Formula	Space group	Case	Functional	Remark	Result
Na3HCl2	P-3m1, no. 164	-	hybrid DFT (HSE06)	-	average volume per atom 20.1 Å³/atom
(1 0 0) Nb3Hf2C2N3 surface	C2/m, no. 12	13.8 Å film	optB88-vdW	-	near-Fermi-level density of states (DOS, window half-width ≈ 0.2 eV) 0.491 states/eV per atom
(1 0 0) Cd3Mg2S3Se2 surface	Imm2, no. 44	6.2 Å film	SG4	-	electron affinity 3.71 eV
AlCoMnB2	Amm2, no. 38	-	DFT (r2SCAN)	-	Debye temperature from elastic wave velocities 763.2 K
Pt3Hf5	P63/mcm, no. 193	-	MS-PBEl	-	near-Fermi-level density of states (DOS, window half-width ≈ 0.4 eV) 0.846 states/eV per atom
(11-20) NaO surface	P63/mmc, no. 194	5.5 Å film	hybrid DFT (HSE06)	-	surface energy per unit area 0.76 J/m²
(1 0 0) Nb3Ta8 surface	C2/m, no. 12	7.7 Å film	DFT (PBEsol)	-	surface energy per unit area 2.90 J/m²
Tm	-	(001) slab, about 8 Å thick, with La for the outermost Tm	HSE03	doubtful	net magnetic moment μ 0.67 Bohr magnetons per atom
Ca2Cu3Ge	P63/mmc	Sn substituting for Ge, 1 in 6	r²SCAN+D3(BJ)-ATM	-	substitutional energy 0.18 eV
(0 0 1) PdFeSb4 surface	P21/c, no. 14	12.8 Å film	hybrid DFT (HSE06)	-	near-Fermi-level density of states (DOS, window half-width ≈ 0.2 eV) 0.365 states/eV per atom
SnTi2	P63/mmc, no. 194	Mg on the Sn site, 1 in 12	hybrid DFT (HSE06)	doubtful: it includes the strain energy of another functional's geometry	substitutional energy 1.75 eV
MgAgBi	-	(110) film, about 12 Å thick	DFT (PBEsol)	-	near-Fermi-level density of states (DOS, window half-width ≈ 0.2 eV) 0.231 states/eV per atom